fcc YH3: theory against experiment

Lattice constant a: calculated: DFT (PBEsol) 5.101 Å | expt.: 5.28 Å (fcc, high-pressure phase, extrapolated to ambient pressure, X-ray diffraction)